Calculated properties

[a dielectric-dependent hybrid + SOC] PbHf₀.₇₅Ge₀.₂₅O₃/PbHfO₃ heterojunction on a (001) PbHfO₃ substrate: hole barrier from the first layer into the second = -0.128 eV, calculated first layer's gap = 3.390 eV, calculated second layer's gap = 3.484 eV
[HSE06 + SOC] Ge/In0.5Ga0.5P on Ge(110): hole barrier from the first layer into the second = 1.000 eV, calculated first layer's gap = 0.716 eV, calculated second layer's gap = 1.944 eV